First-principles data

r2SCAN+rVV10 shifted to the HSE06 gap predicts that CsSmCdTe3 in Cmcm (remark: 4f levels left out) has a calculated excess of the optical onset over the energy gap of 0.15 eV, a direct optical absorption onset E_onset at 10 μm⁻¹ of 2.82 eV, a coefficient of direct absorption for 589 nm light of 0.00 per μm and an ideal PCE at 0.5 μm absorber thickness (direct transitions only) of 15.0 %.